DFT results

Within transition-state theory on r²SCAN+rVV10, MoCl5 adsorbed on a full inhibitor layer of bis(dimethylamino)dimethylsilane (bound by SiMe2(NMe2)2 → SiC4H12N* + C2H6N*; 1.3 per nm²), less one molecule per cell, on distorted cubic TaN(100), bare (A = 1.54 nm², P = 10 Pa) (remark: not checked against measurements; its electronic state is in doubt; the ideal slab's distortion is peculiar to this cell; with estimated vibrations) is found to have a log10 of the equilibrium fractional coverage of the molecular (non-dissociated) precursor state at 400 °C, ignoring its reactions of 0.0. The reaction [C7H5O2]* + MoCl5 → Cl* + [C7H5O2]MoCl4* at a full inhibitor layer of benzoic acid (bound by PhCOOH → C7H5O2* + ½ H2; 5.6 per nm²) on TiN (100), bare (surface cell area 1.78 nm²) was studied in r²SCAN+rVV10 (remark: not checked against measurements; from a constrained structure, not a true saddle; its electronic state is in doubt; the adsorbed precursor is ionized, so this holds only at about one per cell), where its energy barrier with respect to the adsorbed state equals 9.66 eV. Within ωB97M-V//r²SCAN+rVV10, Mo(CO)6 adsorbed on Si(110):H with one Si–H bond per top-layer atom (surface cell area 1.25 nm²) (remark: not checked against measurements) is found to have a molecular ΔE_ads (negative for binding) of -0.39 eV. Within rev-vdW-DF2//r²SCAN+rVV10, the reaction Ta(NMe2)5 → Ta(NMe2)4* + NMe2* (Ta(NMe2)5 = pentakis(dimethylamido)tantalum) at a full inhibitor layer of aniline (bound by aniline → C6H6N* + ½ H2; 2.7 per nm²), less one molecule per cell, on bare W(110) slab (surface cell area 1.48 nm²) (remark: not checked against measurements; a product has no bond to the surface, and might desorb) is found to have an energy of the adsorbed products relative to the separated reactants of -0.13 eV. Within optB88-vdW//r²SCAN+rVV10, the reaction O-[C3H9Si]* + Hf(NMe2)4 → O-Hf(NMe2)3* + [C3H9Si]NMe2 (Hf(NMe2)4 = tetrakis(dimethylamido)hafnium) at a full inhibitor layer of (dimethylamino)trimethylsilane (bound by SiMe3(NMe2) + H* → SiC3H9* + C2H7N; 2.8 per nm²) on wurtzite ZnO(0001) surface hydroxylated with 5.6 OH/nm² at bridging sites (surface cell area 1.44 nm²) (remark: not checked against measurements; the polar slab has an unscreened field) is found to have an energy of the adsorbed products relative to the separated reactants of 1.57 eV. Bis(ethylcyclopentadienyl)ruthenium adsorbed on a full inhibitor layer of imidazole (bound by imidazole → C3H3N2* + ½ H2; 4.4 per nm²), less one molecule per cell, on bare Ru(0001) (1.57 nm² cell) was studied in transition-state theory on r²SCAN+rVV10 (remark: not checked against measurements; with estimated vibrations), where its Arrhenius Ea for molecular desorption at 250 °C equals 0.94 eV, its log10(A_des / s⁻¹) for molecular desorption at 250 °C equals 18.2, its decadic logarithm of the molecular desorption rate constant in s⁻¹ at 150 °C equals 7.0, its decadic logarithm of the molecular desorption rate constant in s⁻¹ at 250 °C equals 9.2 and its decadic logarithm of the molecular desorption rate constant in s⁻¹ at 350 °C equals 10.6. Within HSE06-D3(BJ)//r²SCAN+rVV10, the reaction O-[C3H9Si]* + MoO2Cl2 → O-MoO2Cl* + [C3H9Si]Cl at a full inhibitor layer of (dimethylamino)trimethylsilane (bound by SiMe3(NMe2) + H* → SiC3H9* + C2H7N; 3.1 per nm²) on hydroxylated (1̄11) surface of monoclinic HfO₂ with terminal and bridging OH coverages of 2.3 and 2.3 nm⁻², respectively (surface cell area 1.31 nm²) (remark: not checked against measurements; an unconfirmed saddle) is found to have an apparent activation energy relative to the separated reactants of 0.33 eV and an energy barrier with respect to the adsorbed state of 0.85 eV. The reaction O-H* + Ru(EtCp)2 → O-Ru(EtCp)* + EtCpH (Ru(EtCp)2 = bis(ethylcyclopentadienyl)ruthenium) at a full inhibitor layer of benzoic acid (bound by PhCOOH + OH* → C7H5O2* + H2O; 3.4 per nm²), less one molecule per cell, on amorphous SiO₂ surface bearing 4.1 OH groups per nm² (surface cell area 1.45 nm²) was studied in optB88-vdW//r²SCAN+rVV10 (remark: not checked against measurements; one patch of a glass that a learned potential made; the slab has a lower form), where its apparent activation energy relative to the separated reactants equals 2.14 eV, its energy barrier with respect to the adsorbed state equals 3.74 eV, its energy of the adsorbed products relative to the separated reactants equals 1.47 eV and its overall energy change of reaction from isolated reactants to isolated products equals 2.02 eV.